Computed values

CZTS in I-4, no. 82 (+3.6% (001) biaxial strain, out-of-plane dimension fixed) was studied in DFT-r2SCAN, where its mean distance to the closest neighbouring atom equals 2.382 Å, its minimum first-shell coordination distance d_min of Sn equals 2.479 Å and its longest Sn–neighbour distance in the first coordination sphere equals 2.479 Å.
ordered Sn0.5Ge0.5 in F-43m, no. 216 (-2.25% (110) biaxial strain, out-of-plane dimension fixed) was studied in DFT-r2SCAN, where its mean distance to the closest neighbouring atom equals 2.606 Å, its minimum first-shell coordination distance d_min of Ge equals 2.606 Å and its longest Ge–neighbour distance in the first coordination sphere equals 2.621 Å.
Within DFT-r2SCAN, calcium metagermanate perovskite in Pnma, no. 62 (-2.25% (100) biaxial strain, out-of-plane dimension fixed) is found to have a mean distance to the closest neighbouring atom of 1.950 Å, a minimum first-shell coordination distance d_min of Ca of 2.277 Å and a longest Ca–neighbour distance in the first coordination sphere of 2.544 Å.
Within DFT-HSE06, BaCaSnO4 in Cmcm, no. 63 (lattice fixed to that of BaSrSnO4) is found to have a mean distance to the closest neighbouring atom of 2.181 Å and a mean bond length between the Ca site and its 9 nearest neighbours of 2.801 Å.
Sn3HfO8 in Immm, no. 71 (lattice fixed to that of Sn3GeO8) was studied in DFT-r2SCAN, where its mean distance to the closest neighbouring atom equals 2.010 Å and its mean bond length between the Hf site and its 6 nearest neighbours equals 2.036 Å.
Within DFT-r2SCAN, SrSn2Sb2 in R-3m, no. 166 (lattice fixed to that of SrAl2Sb2) is found to have a mean distance to the closest neighbouring atom of 2.895 Å and a mean bond length between the Sn site and its 4 nearest neighbours of 2.852 Å.
Sn2Ge7Si3 in P3m1, no. 156 ([1-100], [11-20] shear strain component = +4.5%) was studied in DFT-r2SCAN, where its mean distance to the closest neighbouring atom equals 2.448 Å, its minimum first-shell coordination distance d_min of Si equals 2.362 Å and its longest Si–neighbour distance in the first coordination sphere equals 2.550 Å.
Within DFT-r2SCAN, Y2AlGaW2O12 in P-3 (on the lattice of Sc2AlGaW2O12) is found to have a mean distance to the closest neighbouring atom of 1.880 Å and a mean bond length between the Y site and its 6 nearest neighbours of 2.306 Å.
CaSn2Br6 in R-3m, no. 166 (lattice fixed to that of CaPb2Br6) was studied in r²SCAN+rVV10, where its mean distance to the closest neighbouring atom equals 2.975 Å and its mean bond length between the Sn site and its 6 nearest neighbours equals 3.002 Å.
PbGeSi3 in R3m, no. 160 (lattice fixed to that of SnGeSi3) was studied in DFT-r2SCAN, where its mean distance to the closest neighbouring atom equals 2.402 Å and its mean bond length between the Pb site and its 4 nearest neighbours equals 2.589 Å.
Within DFT-r2SCAN, sodium lutetium sulfide in R-3m, no. 166 (+3% (0001) biaxial strain, out-of-plane dimension fixed) is found to have a mean distance to the closest neighbouring atom of 2.786 Å, a minimum first-shell coordination distance d_min of S of 2.728 Å and a longest S–neighbour distance in the first coordination sphere of 2.962 Å.
Within DFT-r2SCAN, SbInSe2 in R3m, no. 160 (lattice fixed to that of AlInSe2) is found to have a mean distance to the closest neighbouring atom of 2.863 Å and a mean bond length between the Sb site and its 6 nearest neighbours of 2.843 Å.
Within DFT-r2SCAN, GeSi5C2 in Amm2 (on the lattice of SnSi5C2) is found to have a mean distance to the closest neighbouring atom of 2.084 Å and a mean bond length between the Ge site and its 4 nearest neighbours of 2.371 Å.
Within DFT-r2SCAN, Ti2HfBi in P4/mmm, no. 123 (lattice fixed to that of Ti2TaBi) is found to have a mean distance to the closest neighbouring atom of 2.908 Å and a mean bond length between the Hf site and its 10 nearest neighbours of 2.951 Å.
Within DFT-r2SCAN, PbSi3CGe3 in Pmm2 (+3.6% biaxial strain in the (100) plane, other dimensions held) is found to have a mean distance to the closest neighbouring atom of 2.230 Å, a minimum first-shell coordination distance d_min of C of 1.930 Å and a longest C–neighbour distance in the first coordination sphere of 1.930 Å.
Within DFT-r2SCAN, VSiSb in P4/nmm (on the lattice of NbSiSb) is found to have a mean distance to the closest neighbouring atom of 2.681 Å and a mean bond length between the V site and its 9 nearest neighbours of 2.791 Å.
Within DFT-r2SCAN, Mo2Ru3Ni in P3m1 (+1.5% shear strain between [11-20] and [1-100]) is found to have a mean distance to the closest neighbouring atom of 2.626 Å, a minimum first-shell coordination distance d_min of Ru of 2.567 Å and a longest Ru–neighbour distance in the first coordination sphere of 2.743 Å.
Within DFT-r2SCAN, emplectite (CuBiS2) (-2.4% strain along the [001] axis, no transverse cell relaxation) is found to have a mean distance to the closest neighbouring atom of 2.357 Å, a minimum first-shell coordination distance d_min of Bi of 2.566 Å and a longest Bi–neighbour distance in the first coordination sphere of 2.670 Å.
scandium monosilicide in Pnma, no. 62 (lattice fixed to that of TiSi) was studied in DFT-r2SCAN, where its mean distance to the closest neighbouring atom equals 2.456 Å and its mean bond length between the Sc site and its 7 nearest neighbours equals 2.623 Å.
Within DFT-r2SCAN, barium aluminate in P6322, no. 182 ([1-100], [0001] shear strain component = +5.4%) is found to have a mean distance to the closest neighbouring atom of 1.886 Å, a minimum first-shell coordination distance d_min of Ba of 2.710 Å and a longest Ba–neighbour distance in the first coordination sphere of 3.261 Å.
MgCd2Se3 in P-3m1 (on the lattice of MgCd2S3) was studied in DFT-r2SCAN, where its mean distance to the closest neighbouring atom equals 2.673 Å and its mean bond length between the Se site and its 6 nearest neighbours equals 2.689 Å.
Within DFT-HSE06, aluminum niobate in F-43m, no. 216 (lattice fixed to that of AlVO4) is found to have a mean distance to the closest neighbouring atom of 1.678 Å and a mean bond length between the Nb site and its 4 nearest neighbours of 1.772 Å.
HfPt2Au in I4/mmm (+1% biaxial strain in the (001) plane, other dimensions held) was studied in DFT-r2SCAN, where its mean distance to the closest neighbouring atom equals 2.877 Å, its minimum first-shell coordination distance d_min of Au equals 2.877 Å and its longest Au–neighbour distance in the first coordination sphere equals 2.904 Å.
2H-tantalum diselenide ([1-100], [0001] shear strain component = +2.25%) was studied in r²SCAN+D3(BJ), where its mean distance to the closest neighbouring atom equals 2.589 Å, its minimum first-shell coordination distance d_min of Se equals 2.589 Å and its longest Se–neighbour distance in the first coordination sphere equals 2.594 Å.